Task: estimate the HSE06 result for the Mg_Hf–Ta_Hf complex in ordered Hf0.5Zr0.5O2 (space group Pc) (polar orthorhombic phase, Hf and Zr in alternate (001) planes, charge 0, spin 1/2, about C1 symmetry, nucleus: Zr with 7 O at 2.02 to 2.28 Å, 2.28 Å from the atom with the most spin) (remark: the isotropic part is numerically unsure by about 3 MHz; the isotropic part lacks core polarization).
Answer: ⁹¹Zr principal hyperfine coupling constant of smallest magnitude 9.33 MHz, zirconium-91 principal hyperfine coupling (intermediate in magnitude) 9.91 MHz and ⁹¹Zr principal hyperfine coupling constant of largest magnitude 10.1 MHz